Computed values

Q: What does r²SCAN+rVV10 give for the point defect Sb_{Ga} in V2GaC [P6_3/mmc] (site fraction 1/8)?
A: The substitution energy E_sub is 0.89 eV.

Q: What does optB88-vdW give for the point defect Pd_{Bi} in rhombohedral Ba2BiTaO6 (site fraction 1/4) (remark: doubtful: it includes the strain energy of another functional's geometry)?
A: The substitution energy E_sub is 2.45 eV.

Task: estimate the DFT (r2SCAN) result for O substituting for N (site 2 of 2) in Hf8Al2C3N3 [P-3m1] (1 in 9).
Answer: substitution energy E_sub -0.69 eV

Q: What does DFT (r2SCAN) give for Be substituting for Fe (site 1 of 2) in Fe3O4 [Amm2] (1 in 18)?
A: The substitution energy E_sub is -1.96 eV.

Q: What does PET-OMat-S (machine-learned potential) give for the point defect Cu_{Co} (14-fold site) in Hf2ZrCo3 [P4/mmm] (site fraction 1/12)?
A: The substitution energy E_sub is 0.59 eV.

Q: What does DFT (r2SCAN) give for the point defect Fe_{Pt} (next to 8 Pt and 4 Y) in YMnPt6 [P4/mmm] (site fraction 1/24) (remark: doubtful)?
A: The substitution energy E_sub is 1.21 eV.

Q: What does vdW-DF give for the point defect Sr_{Ca} in calcium orthostannate (Ca2SnO4) [Pbam] (site fraction 1/8) (remark: doubtful: it includes the strain energy of another functional's geometry)?
A: The substitution energy E_sub is 0.45 eV.

Q: What does PET-OMAD-S (machine-learned potential) give for the point defect Ga_{In} in Ti2InN MAX phase (site fraction 1/8)?
A: The substitution energy E_sub is -0.35 eV.

Q: What does DFT (r2SCAN) give for the point defect Ge_{P} (site 3 of 4) in InAl6P4As3 [R3m] (site fraction 1/12)?
A: The substitution energy E_sub is 2.25 eV.

Task: estimate the r²SCAN+rVV10 result for the point defect Sn_{In} (site 1 of 3) in Sr5In3 [Fmmm] (site fraction 1/12).
Answer: substitution energy E_sub -0.87 eV

Q: What does MS1 give for the point defect Zn_{Li} in LiCa2NTe [P4/mmm] (site fraction 1/6) (remark: doubtful: it includes the strain energy of another functional's geometry)?
A: The substitution energy E_sub is 1.13 eV.

Q: What does rVV10 give for Sb substituting for Zr in Tl2ZrS3 [P21/m] (1 in 4)?
A: The substitution energy E_sub is 4.56 eV.